{"formula": "aluminum (110) surface, bare before adsorption, with 6.7 × 10¹⁴ H atoms/cm² adsorbed", "case": "0.90 nm² cell", "xc": "r2SCAN+rVV10", "remark": "a rebuilt layer, which a real surface needn't reach", "n_bb,broken per simulation cell": 6}
{"formula": "platinum (111) surface, bare before adsorption, with 7.5 × 10¹⁴ O atoms/cm² adsorbed", "case": "0.80 nm² cell", "xc": "r2SCAN+rVV10", "remark": "a rebuilt layer, which a real surface needn't reach; r2SCAN+rVV10's magnetism here may be an artefact", "n_bb,broken per simulation cell": 8}